amorphous Al₂O₃ surface with an OH density of 7.2 nm⁻², reaction C6H4N3* + H* → benzotriazole at a full inhibitor layer of benzotriazole (bound by benzotriazole + OH* → C6H4N3* + H2O; 3.6 per nm²), surface cell area 1.11 nm² / r²SCAN+rVV10 (remark: one patch of a glass that a learned potential made; other bonds change too; the slab has a lower form) / Bader net atomic charge of the reacting Al at the saddle point: 2.59 e / Bader net atomic charge of the reacting O at the saddle point: -1.59 e / Bader net atomic charge of the reacting H at the saddle point: 0.60 e